DFT results

| compound | space group | case | functional | remark | result |
|---|---|---|---|---|---|
| NdLiSe$_2$ | R$\bar{3}$m | - | MS1 | - | hole effective mass (harmonic mean over directions) 0.776 m0; max. atomic spin moment m$_s$ 2.651 Bohr magnetons |
| Zn$_4$HgSeTe$_4$ | Cm | at 3 GPa | DFT (PBEsol) | - | hole effective mass (harmonic mean over directions) 0.367 m0 |
| Cs$_2$TeCl$_4$Br$_2$ | I4/mmm | - | LAK | - | hole effective mass (harmonic mean over directions) 1.327 m0 |
| Mg2Ti2Ir2InAl | P-4m2 | +0.5% biaxial strain in the (001) plane | WC | - | hole effective mass (harmonic mean over directions) 0.683 m0 |
| Ge$_2$Bi$_2$S$_5$ | - | sheet | revTPSS | - | hole effective mass (harmonic mean over directions) 2.872 m0 |
| ordered Hg$_{0.2}$Mg$_{0.8}$S | I$\bar{4}$ | - | DFT (PBEsol) | - | hole effective mass (harmonic mean over directions) 0.630 m0; 50th-percentile optical transition energy 6.232 eV |
| Zn$_2$Cd$_3$Se$_2$Te$_3$ | R3m | - | DFT (PBEsol) | - | hole effective mass (harmonic mean over directions) 0.169 m0 |
| In$_2$TlCsICl$_3$ | P1 | P1 order with 45% unlike pairs | HISS | - | hole effective mass (harmonic mean over directions) 1.395 m0 |
| AlB$_2$N$_3$ | C2/m | - | rev-vdW-DF2 | doubtful | hole effective mass (harmonic mean over directions) 1.029 m0 |
| NBT | Cmm2 | on the lattice of NaBiSn2O6 | mBJ | - | hole effective mass (harmonic mean over directions) 0.890 m0 |
| orthorhombic perovskite magnesium metagermanate | - | - | AM05 | doubtful | hole effective mass (harmonic mean over directions) 1.576 m0 |
| Ag$_2$SiSeTe$_2$ | Cmc2$_1$ | +0.8% biaxial strain in the (100) plane | r2SCAN meta-GGA | - | hole effective mass (harmonic mean over directions) 0.599 m0; ΔE vs. the undeformed cell 0.691 meV per atom; avg. in-plane stress (+ = tension) 0.501 GPa |